DFT results

Within r2SCAN, yttrium platinum silicide (Y₂PtSi₃) (#191) is found to have a ρ of 6.49 g cm⁻³, an energy relative to competing phases of -91 meV/atom, an E_coh of 5.74 eV/atom and a N(E_F) of 0.36 per eV per atom.